{"compound": "Ag", "space_group": "Fm-3m, #225", "system": "substitutional Re solute on the Ag site at a coherent (111) twin boundary", "method": "DFT (r2SCAN)", "remark": "not checked against measurements", "E_seg at the site nearest the fault plane, negative for binding [eV]": 0.063, "ΔE_seg (most favorable site near the fault, negative = segregation favored) [eV]": 0.012}
{"compound": "single Ta_Al defect 2.9 Å beneath the Al-terminated NiAl(100) surface", "method": "r2SCAN+rVV10 on rescaled rev-vdW-DF2 geometries", "remark": "the same calculation in rev-vdW-DF2 missed its lab check on pure metals", "segregation energy E_seg with respect to the same type of site at a depth of 5.7 Å (negative if this site is favoured) [eV]": -0.20}